First-principles data

Calculations on Sn2Bi2STe4 (R3m) with DFT-LDA yield a volume of 31 Å³ per atom.
Calculations on MgLiCuSnS4 (I-4) (+2% (001) biaxial strain) with HSE06 hybrid DFT yield a theoretical band gap of 2.2 eV.
Calculations on ZrGa2Al (P4/mmm) with PET-MAD-S 1.6 (machine-learned potential) yield a lowest optical phonon at the zone centre (negative if imaginary) of 109.9 cm⁻¹.
Calculations on VRuAgZn (F-43m) with MACE-MPA-0 (machine-learned potential) (remark: without LO-TO splitting) yield a top optical phonon of 179 cm⁻¹.